Crystal & Case & Theory & Remark & Segregation energy from a substitutional site in bulk Al3Sc (negative if bound) [eV] \\
\hline
Al-site Sc at the [001] symmetric tilt Σ5 (310) boundary in the L1₂ intermetallic Al$_{3}$Sc & substituting on the most compressed Al site, one antisite atom per 1.06 nm² & DFT (r2SCAN) & not checked against measurements & 0.26 \\